{"formula": "ditantalum carbide", "sg": "P-3m1", "case": "Be dissolved, Δμi ≤ 0 and vacancy E_f ≥ 0 as the only bounds on the rich limits, no limits from other compounds", "xc": "optB86b-vdW on r2SCAN geometries", "remark": "the same calculation in r2SCAN missed its lab check", "equilibrium activation energy for diffusion by the Ta vacancy mechanism, relative to its most stable site (Ta-rich limit) [eV]": 9.59, "Q (V_Ta mechanism, equilibrium, C-rich, from the most stable site) [eV]": 7.34}